First-principles data

* monoclinic MoO2(100) on layered LiNbO2(0001): r2SCAN+rVV10 (remark: this method failed a lab check: work of separation) work of separation 1.28 J/m²
* α-MoB(001) on cubic InSb(100), fit 2: r2SCAN+rVV10 (remark: this method failed a lab check: work of separation) work of separation 1.85 J/m²
* Pb3Ni–a-Al2O3 interface: DFT-r2SCAN (remark: a learned potential made the glass) work function of the parted electrode 3.94 eV, unrelaxed work of separation 0.235 J/m²
* SrBi2Nb2O9 (space group Cmc21): r2SCAN+rVV10 work of adhesion to Ag(001) by r2SCAN+rVV10 0.61 J/m²
* rock-salt NdS(100) on CsCl-type LiTl(110): r2SCAN+rVV10 work of separation 0.859 J/m², shortest distance across 2.51 Å, contact potential -1.23 eV
* tetragonal AlInP2(100) [zincblende (110)] on tetragonal ZnSnP2(110): r2SCAN+rVV10 work of separation 2.05 J/m², shortest distance across 2.35 Å, interface dipole -0.00692 eV
* Y/AlGaAs2(110) stack: r2SCAN with HSE06 band edges (remark: this method failed a lab check: a barrier's change between two contacts on one III–V crystal; this method failed a lab check: a barrier's change between two nitrides or other such compounds on Si or Ge) electron barrier 0.584 eV, hole barrier 1.15 eV
* ZrSeS on PtSe2: r2SCAN+rVV10 binding energy 14.3 meV/Å², spacing 3.34 Å, interface dipole 0.0702 eV
* Fm-3m TiN(100) on R-3c LaAlO3(11-20): r2SCAN+rVV10 shortest distance across 1.97 Å, interface dipole -0.230 eV
* Pm-3m SrTiO3(100) on Pnnm RuP2(101): r2SCAN+rVV10 work of separation 1.42 J/m², shortest distance across 1.67 Å, interface dipole -0.798 eV
* Er3Si5/AlGaAs2(110) stack: r2SCAN with HSE06 band edges (remark: this method failed a lab check: a barrier's change between two contacts on one III–V crystal; this method failed a lab check: a barrier's change between two nitrides or other such compounds on Si or Ge; 4f levels left out) electron barrier 1.26 eV, hole barrier 0.478 eV
* junction between AlP and InxAl1−xP (x = 0.25) grown on In0.25Al0.75P(001): HSE06+SOC electron barrier from the first layer into the second 0.240 eV, hole barrier from the first layer into the second -0.0885 eV, calculated first layer's gap 2.04 eV, calculated second layer's gap 2.20 eV
* cubic TiPtSn(110)/cubic TiNiSn(110) heterostructure: r2SCAN+rVV10 with HSE06 band edges valence offset (film less substrate) 0.254 eV, conduction offset (film less substrate) 0.864 eV
* cubic La(100) on cubic TiN(100): r2SCAN+rVV10 work of separation 1.47 J/m², shortest distance across 2.59 Å, contact potential -0.0566 eV
* I4/mmm TiAl3(101) on P42/mnm NiF2(101): r2SCAN+rVV10 shortest distance across 1.89 Å, interface dipole -0.702 eV
* GeF4 (germanium tetrafluoride) (space group I-43m, No. 217): DD-r2SCANH with spin-orbit coupling calculated band gap 12.3 eV
* orthorhombic LaGaO3(100)/perovskite NdScO3(100) heterostructure: r2SCAN+rVV10 with HSE06 band edges (remark: 4f levels left out) valence offset (film less substrate) -0.0987 eV, conduction offset (film less substrate) -0.714 eV
* tetragonal YB4(100) on rhombohedral MoS2(0001): r2SCAN+rVV10 (remark: this method failed a lab check: work of separation) work of separation 0.893 J/m²
* tetragonal V8N(100) on fcc Cu(110), fit 3: r2SCAN+rVV10 work of separation 4.01 J/m², shortest distance across 2.31 Å, contact potential 0.467 eV
* I41/a BaMoO4(001) on R-3m AgScO2(0001): r2SCAN+rVV10 with HSE06 band edges valence offset (film less substrate) -3.88 eV, conduction offset (film less substrate) -1.88 eV
* rhombohedral RbLuO2(10-14)/cubic InP(110) heterostructure: r2SCAN+rVV10 with HSE06 band edges valence offset (film less substrate) -0.626 eV, conduction offset (film less substrate) 3.16 eV
* La2ZrO5 (space group Pnma, No. 62): DFT-PBEsol shear modulus 53 GPa, Young's modulus 138 GPa
* tetragonal Cu2ZnGeSe4(103)/hexagonal K3P(10-10) heterostructure: r2SCAN+rVV10 with HSE06 band edges valence offset (film less substrate) -0.494 eV, conduction offset (film less substrate) -0.571 eV
* Fm-3m MgO(100) on Fm-3m NaF(100): r2SCAN+rVV10 with HSE06 band edges valence offset (film less substrate) 2.73 eV, conduction offset (film less substrate) 0.583 eV